Formula & Functional & Remark & ΔE_rxn (species adsorbed separately) [eV] \\
\hline
decomposition of adsorbed CHCHO to adsorbed HCO and adsorbed CH on the Ru(10-15) surface & r2SCAN+rVV10//rev-vdW-DF2 & not checked against measurements & -0.54 \\